At the DFT-LDA level, neptunium disilicide in C2/c, no. 15 shows a V/N of 17.2 Å³ per atom.
According to DFT-LDA, C12H4I4Se2S4 in P-1, no. 2 has a V/N of 15.8 Å³ per atom.